formula	symmetry	case	functional	result
Ga4TaNb3O16	C2	-	HSE06	calculated electronic band gap 4.82 eV
Hf4IrAu	P4/mmm	-	r²SCAN	E_f -0.58 eV atom⁻¹
La2PtZn3Ga4	P-4m2	neutral Zn_i, 30-atom cell, from the pure elements	GGA-PBEsol	defect formation energy 1.63 eV
CoSn2	I4/mcm	Zn substituting for Co, 1 in 8	GGA-PBEsol	energy of substitution 0.74 eV